Within r²SCAN+rVV10, Li2BeC (P63/mmc) is found to have a volumetric mass density of 1.76 g cm⁻³, an energy relative to competing phases of 112 meV atom⁻¹, a cohesive energy (E_coh) of 3.74 eV/atom and an electronic density of states at the Fermi level N(E_F) of 0.06 per eV per atom.
KOH·4H2O (No. 35) was studied in r²SCAN+rVV10, where its heat of formation equals -1.16 eV/atom.
NaCrOF2 (No. 15) was studied in HSE06, where its calculated band gap E_g equals 2.95 eV.
Within HSE06, NiF3 (No. 149) is found to have a calculated band gap E_g of 2.88 eV.
FrCs3Cl4 (No. 221) was studied in HSE06, where its calculated direct band gap equals 5.94 eV.
Within r²SCAN, AgNiO2 (No. 12) is found to have a heat of formation of -0.81 eV/atom.
As measured, Fe2O3 (R-3c) has a density of 5.3 g/cm³ (native mineral). Rh2O3(II)-type Fe2O3 (No. 60) was studied in r²SCAN+U, where its volumetric mass density equals 5.38 g cm⁻³.
LaMn2B6 (No. 71) was studied in r²SCAN, where its atomic volume equals 9.7 Å³/atom.
Within r²SCAN, Cs4PbO4 (Cmcm) is found to have a volumetric mass density of 5.45 g cm⁻³, an energy relative to competing phases of 92 meV atom⁻¹ and a cohesive energy (E_coh) of 3.15 eV/atom.
Within r²SCAN+rVV10, Au5S2Br (No. 67) is found to have a heat of formation of -0.04 eV/atom.
Li4TiO4 (No. 63) was studied in HSE06, where its calculated band gap E_g equals 6.46 eV.
Rb3LiSb4O12 (No. 143) was studied in r²SCAN, where its volumetric mass density equals 4.73 g cm⁻³ and its cohesive energy (E_coh) equals 4.16 eV/atom.